Q: What does rev-vdW-DF2 give for the reaction CuI* + Al* → AlI* + Cu* on Cu(111) (remark: the saddle is only one stage's, and another may be higher; DFT didn't follow the whole path)?
A: The Cu-I bond length in the transition state (breaking bond) is 2.41 angstrom, the I-Al separation at the saddle point for the nascent bond is 4.03 angstrom, the magnitude of the imaginary vibrational wavenumber at the saddle point, slab kept rigid is 20 cm^-1, the net adsorbate charge at the transition state from Bader analysis is 0.54 e and the ZPVE correction to the forward barrier height is 0.00 eV.